Boltzmann equation in PET-MAD, on a structure that the potential relaxed and DFT didn't gives tetragonal LiCuO (I4/mmm) (temperature: 300) a ratio of coherences' conductivity κ_C to total lattice thermal conductivity at 300 K (Boltzmann equation, machine-learned force field) of 3 %, a fractional four-phonon scattering rate Γ_4/Γ_tot of heat-carrying phonons at 300 K from the Boltzmann transport equation (BTE) using an ML interatomic potential of 14 % and a thermal-conductivity-weighted median phonon mean free path at 300 K from the BTE with a machine-learning interatomic potential of 44.8 nm.
Boltzmann equation in PET-MAD, on a structure that the potential relaxed and DFT didn't gives hexagonal Y2O2S (P-3m1) (temperature: 300) a ratio of coherences' conductivity κ_C to total lattice thermal conductivity at 300 K (Boltzmann equation, machine-learned force field) of 1 %, a fractional four-phonon scattering rate Γ_4/Γ_tot of heat-carrying phonons at 300 K from the Boltzmann transport equation (BTE) using an ML interatomic potential of 4 % and a thermal-conductivity-weighted median phonon mean free path at 300 K from the BTE with a machine-learning interatomic potential of 42.2 nm.